{"formula": "Pt3Ni5", "sg": "P4/mmm", "xc": "r²SCAN", "net spin moment [Bohr magnetons per atom]": 0.64}
{"formula": "ReBi3BaNaKO13", "sg": "P-3", "xc": "HSE06", "calculated direct band gap [eV]": 2.74, "bandgap calculated with spin–orbit coupling (SOC) [eV]": 2.73}
{"formula": "AgCdBeBS4", "sg": "I-4", "case": "(101) surface", "xc": "r²SCAN+rVV10", "surface energy [J/m²]": 0.79}
{"formula": "Lu3Zr3Ni2", "sg": "Amm2", "case": "interstitial H", "xc": "r²SCAN", "single-atom hydrogen binding energy in the host [eV]": 1.05, "ΔV_rel(H_i) [Å^3]": 2.1, "total magnetic moment of the cell with one extra H atom relative to the pristine cell [Bohr magnetons]": -1.58}